Calculated properties

- PtTeCl2, neutral Te vacancy in a sheet, 32-atom cell: HISS (remark: doubtful) ionization potential 7.80 eV
- cubic LaNiBi (F-43m, no. 216), (110) surface, 4.7 Å film: r2SCAN+rVV10 ionization potential 3.31 eV
- CrGaSe3 (P21/m), sheet, 2 layers: BEEF-vdW ionization potential 5.69 eV
- monoclinic USeO5 (P21/m, no. 11), 2D slab, 1 layer: r2SCAN+D3(BJ) ionization potential 7.58 eV
- Na3LaCl6 (R-3), (11-20) surface, 10.5 Å film: optB86b-vdW ionization potential 6.90 eV
- hexagonal CsLuTe2 (P63/mmc, no. 194), (11-20) surface, 4.4 Å film: r2SCAN meta-GGA ionization potential 4.96 eV
- In5P4As (I-4), (100) surface, 9.3 Å film: DFT (PBEsol) ionization potential 4.58 eV
- hexagonal KScO2 (P63/mmc, no. 194), (11-20) surface, 8.0 Å film: HSE12 ionization potential 4.35 eV
- rhombohedral Ga4AlAs3Sb2 (R3m, no. 160), (11-20) surface, 8.3 Å film: r2SCAN meta-GGA ionization potential 5.08 eV
- CdGeN2 (I-42d), (110) surface, 3.5 Å film: DFT (PBEsol) ionization potential 5.52 eV
- MgZrN2, (001) film, about 11 Å thick ({11-20} on the underlying hexagonal axes), with Ca for the outermost Mg: HSE06 hybrid DFT ionization potential 3.48 eV
- RbKAuAs (Ama2), (110) surface, 9.7 Å film: vdW-DF3-opt1 ionization potential 2.00 eV
- PbBrI (Pnma), (110) surface, 10.0 Å film: PBEsol+D3(BJ) ionization potential 5.73 eV
- trigonal KCdBiCl6 (P312, no. 149), (11-20) surface, 13.8 Å film: r2SCAN meta-GGA ionization potential 7.45 eV
- CaZnAs (C2/m), (010) surface, 4.2 Å film: HSE12s ionization potential 3.22 eV
- orthorhombic Ga2PAs (Pca21, no. 29), (110) surface, 9.6 Å film: HSE06 hybrid DFT ionization potential 5.19 eV
- Sb2Te3, S on the Te site (3-fold site) in a sheet, 1 in 36: EV93 (remark: doubtful) ionization potential 4.65 eV
- rhombohedral MgMn2F6 (R-3, no. 148), (0001) surface, 10.1 Å film: HSE06 hybrid DFT ionization potential 7.88 eV
- Cu2HfS3 (P21/m), (100) surface, 12.1 Å film: r2SCAN meta-GGA ionization potential 5.06 eV
- orthorhombic BaNiSi (Cmce, no. 64), (001) surface, 3.8 Å film: BEEF-vdW ionization potential 4.44 eV
- monoclinic CuIn2Se3Cl (Cm, no. 8), (010) surface, 4.1 Å film: HSE06 hybrid DFT ionization potential 6.09 eV
- orthorhombic Si3C2Ge (Pmn21, no. 31), (100) surface, 9.3 Å film: DFT (PBEsol) ionization potential 4.98 eV
- monoclinic CsBC2F8 (P21/m, no. 11), (010) surface, 11.3 Å film: DFT (PBEsol) ionization potential 7.21 eV
- Cd2ZnSe3 (Imm2), (010) surface, 6.3 Å film: r2SCAN meta-GGA ionization potential 5.67 eV
- rhombohedral RbHS (R3m, no. 160), (11-20) surface, 10.3 Å film: HSE06 hybrid DFT ionization potential 5.33 eV
- ScAlN2, (001) film, about 8 Å thick ({100} on the underlying cubic axes), with In for the outermost Sc: HSE06 hybrid DFT ionization potential 3.49 eV
- trigonal BeCdSSe (P3m1, no. 156), (11-20) surface, 17.1 Å film: HSE06 hybrid DFT ionization potential 5.55 eV
- monoclinic Hg3Zn2Se2Te3 (Cm, no. 8), (010) surface, 6.5 Å film: r2SCAN meta-GGA ionization potential 5.35 eV
- tetragonal PbFI (P4/nmm, no. 129), 2D slab, 1 layer: vdW-DF-cx ionization potential 6.67 eV
- A-type Y2O3, (10-11) surface, 5.5 Å film: r2SCAN meta-GGA ionization potential 2.97 eV
- orthorhombic In2AlSb3 (Imm2, no. 44), (010) surface, 20.3 Å film: r2SCAN meta-GGA ionization potential 4.79 eV
- monoclinic Bi3PS3 (P21/m, no. 11), (010) surface, 8.1 Å film: r2SCAN meta-GGA ionization potential 5.09 eV